Simulation summary

At the B3LYP-D4/C-PCM with 12 explicit outer waters level, the aqueous species InBr₂(H₂O)₄⁺ (octahedral, singlet) shows a mean length of the In–Br bonds of 2.632 Å, a mean indium–oxygen distance for inner-sphere water ligands of 2.246 Å, a number of hydrogen bonds accepted from the solute by outer-shell water molecules of 8 and a hydrogen-bond number NHB (donor: outer waters, acceptor: solute) of 4.